Computed values

compound, observed, method, remark, result
rhombohedral RbDyO₂(0001)/tetragonal InGaSb₂(112) [zincblende (110)] stack, -, r2SCAN+rVV10 with HSE06 band edges, 4f levels left out, valence band offset Ev(RbDyO₂) − Ev(InGaSb₂) -0.42 eV; conduction band offset Ec(RbDyO₂) − Ec(InGaSb₂) 4.50 eV
cubic BeTe(110)/tetragonal AlInAs₂(112) [zincblende (110)] stack, -, r2SCAN+rVV10 with dielectric-dependent hybrid r2SCAN band edges, not checked against measurements, valence band offset Ev(BeTe) − Ev(AlInAs₂) -0.28 eV; conduction band offset Ec(BeTe) − Ec(AlInAs₂) 0.85 eV
rhombohedral YOF(0001)/trigonal MgI₂(0001) stack, -, r2SCAN+rVV10 with HSE06 band edges, -, valence band offset Ev(YOF) − Ev(MgI₂) -0.97 eV; conduction band offset Ec(YOF) − Ec(MgI₂) 1.55 eV
orthorhombic Sr₃Sn₂O₇(100)/orthorhombic PdSe₂(001) stack, -, r2SCAN+rVV10 with HSE06 band edges, -, valence band offset Ev(Sr₃Sn₂O₇) − Ev(PdSe₂) -1.58 eV
tetragonal AgInS₂(110)/cubic BeTe(110) stack, -, HSE, not checked against measurements, valence band offset Ev(AgInS₂) − Ev(BeTe) -0.98 eV; conduction band offset Ec(AgInS₂) − Ec(BeTe) -1.90 eV
"cubic Si(100)/tetragonal Si₃Ge(110) [diamond structure (100)] stack, coincidence cell 2", "the interface of Si with Si0.75Ge0.25: valence band offset 180 meV (Si0.75Ge0.25's edge is the higher, film, strained, on unstrained Si (y = 0), error 60 meV, in situ x-ray photoemission), conduction band offset 0 eV (in size, film, strained, on unstrained Si (y = 0), error 60 meV, in situ x-ray photoemission)", r2SCAN+rVV10, not checked against measurements, valence band offset Ev(Si) − Ev(Si₃Ge) -0.25 eV; conduction band offset Ec(Si) − Ec(Si₃Ge) 0.04 eV
tetragonal AlInAs₂(001) [zincblende (100)]/tetragonal MgGeP₂(001) stack, -, r2SCAN+rVV10 with dielectric-dependent hybrid r2SCAN band edges, not checked against measurements, valence band offset Ev(AlInAs₂) − Ev(MgGeP₂) 0.52 eV; conduction band offset Ec(AlInAs₂) − Ec(MgGeP₂) -0.16 eV
I41/amd GdVO4(110) on P-4m2 Si3Ge(210) [diamond structure (310)], -, r2SCAN+rVV10 with HSE06 band edges, 4f levels left out, valence band offset Ev(GdVO₄) − Ev(Si₃Ge) -3.56 eV; conduction band offset Ec(GdVO₄) − Ec(Si₃Ge) 0.08 eV
cubic PbTe(100)/hexagonal CdSe(11-20) stack, -, r2SCAN+rVV10 with HSE06 band edges, -, valence band offset Ev(PbTe) − Ev(CdSe) 0.99 eV
orthorhombic SrBi₂Ta₂O₉(100)/cubic LaAlO₃(110) stack, -, r2SCAN+rVV10 with HSE06 band edges, -, valence band offset Ev(SrBi₂Ta₂O₉) − Ev(LaAlO₃) 0.40 eV; conduction band offset Ec(SrBi₂Ta₂O₉) − Ec(LaAlO₃) -0.73 eV
Cmcm Ta3N5(001) on P42/mnm ZnF2(100), -, r2SCAN+rVV10 with HSE06 band edges, -, valence band offset Ev(Ta₃N₅) − Ev(ZnF₂) 4.01 eV; conduction band offset Ec(Ta₃N₅) − Ec(ZnF₂) 0.10 eV
"cubic Ge(110)/tetragonal InGaP₂(112) [zincblende (110)] stack, coincidence cell 2", -, r2SCAN+rVV10, not checked against measurements, valence band offset Ev(Ge) − Ev(InGaP₂) 0.82 eV; conduction band offset Ec(Ge) − Ec(InGaP₂) -0.20 eV
monoclinic NdSe₂(10-2)/rhombohedral CaGa₂As₂(10-14) stack, -, r2SCAN+rVV10 with HSE06 band edges, 4f levels left out, valence band offset Ev(NdSe₂) − Ev(CaGa₂As₂) -0.96 eV; conduction band offset Ec(NdSe₂) − Ec(CaGa₂As₂) -0.92 eV
tetragonal La₂O₂Te(101)/InSe(0001) [P-6m2] stack, -, r2SCAN+rVV10 with HSE06 band edges, -, valence band offset Ev(La₂O₂Te) − Ev(InSe) 1.31 eV; conduction band offset Ec(La₂O₂Te) − Ec(InSe) 2.83 eV
tetragonal CuAlS₂(110)/cubic CuCl(110) stack, -, HSE, this method missed its lab check, valence band offset Ev(CuAlS₂) − Ev(CuCl) -0.25 eV; conduction band offset Ec(CuAlS₂) − Ec(CuCl) 0.53 eV
cubic AlP(110)/cubic Cu₃NbSe₄(110) stack, -, r2SCAN+rVV10 with HSE06 band edges, -, valence band offset Ev(AlP) − Ev(Cu₃NbSe₄) -0.55 eV; conduction band offset Ec(AlP) − Ec(Cu₃NbSe₄) -0.43 eV
R3m InSe(0001) on P-3m1 HfS2(0001), -, r2SCAN+rVV10 with HSE06 band edges, -, valence band offset Ev(InSe) − Ev(HfS₂) 1.06 eV; conduction band offset Ec(InSe) − Ec(HfS₂) 0.33 eV
cubic GaAs(110)/cubic GaP(110) stack, -, r2SCAN+rVV10 with HSE06 band edges, -, valence band offset Ev(GaAs) − Ev(GaP) 0.60 eV; conduction band offset Ec(GaAs) − Ec(GaP) -0.30 eV
cubic BaS(100)/rhombohedral NaTmS₂(10-14) stack, -, r2SCAN+rVV10 with HSE06 band edges, 4f levels left out, valence band offset Ev(BaS) − Ev(NaTmS₂) 0.32 eV; conduction band offset Ec(BaS) − Ec(NaTmS₂) 0.22 eV
P21 HfZrO4(001) [ferroelectric hafnia (100)] on I222 Ag2BaSnS4(001), -, r2SCAN+rVV10 with HSE06 band edges, -, valence band offset Ev(HfZrO₄) − Ev(Ag₂BaSnS₄) -3.11 eV; conduction band offset Ec(HfZrO₄) − Ec(Ag₂BaSnS₄) 1.29 eV
Pm-3m CsHgF3(100) on P-62m NaO(10-10), -, r2SCAN+rVV10 with HSE06 band edges, -, valence band offset Ev(CsHgF₃) − Ev(NaO) -1.39 eV; conduction band offset Ec(CsHgF₃) − Ec(NaO) -3.03 eV
orthorhombic SrGd₂O₄(100)/trigonal BiPO₄(0001) stack, -, r2SCAN+rVV10 with HSE06 band edges, 4f levels left out, valence band offset Ev(SrGd₂O₄) − Ev(BiPO₄) 0.78 eV
P21/c La2SiO5(010) on I41/a CaZnF4(101), -, r2SCAN+rVV10 with HSE06 band edges, -, valence band offset Ev(La₂SiO₅) − Ev(CaZnF₄) 2.51 eV; conduction band offset Ec(La₂SiO₅) − Ec(CaZnF₄) 0.93 eV
hexagonal YSF(0001)/tetragonal Ba₂PbO₄(112) stack, -, r2SCAN+rVV10 with HSE06 band edges, -, valence band offset Ev(YSF) − Ev(Ba₂PbO₄) 1.21 eV; conduction band offset Ec(YSF) − Ec(Ba₂PbO₄) 2.34 eV